HSE06 predicts that Ca$_{3}$SiO$_{5}$ in R3m has a computed E$_{g}$ (direct) of 5.06 eV.
HSE06 gives La$_{2}$NH$_{3}$ in Pn$\bar{3}$m a computed E$_{g}$ (direct) of 1.12 eV, a bandgap calculated with spin–orbit coupling (SOC) of 1.05 eV, a density ρ of 5.32 g/cc and a formation energy with respect to competing phases of 105 meV per atom.
r²SCAN predicts that Sn2(BF4)F3 in Pnma has a computed E$_{g}$ (direct) of 4.81 eV.
r²SCAN predicts that La$_{3}$N$_{4}$H$_{3}$ in I4mm has a computed E$_{g}$ (direct) of 1.19 eV.
HSE06 predicts that CsPt2Se3 in R-3m has a computed E$_{g}$ (direct) of 1.78 eV and a bandgap calculated with spin–orbit coupling (SOC) of 1.62 eV.
HSE06 predicts that TaCa$_{2}$SbO$_{7}$ in P$\bar{4}$m2 has a computed E$_{g}$ (direct) of 2.64 eV.
HSE06 gives KLiBa$_{2}$O$_{2}$F$_{4}$ in Cmc2$_{1}$ a computed E$_{g}$ (direct) of 4.46 eV and a bandgap calculated with spin–orbit coupling (SOC) of 4.45 eV.
HSE06 predicts that AgHgVO4 in P21/c has a computed E$_{g}$ (direct) of 2.61 eV.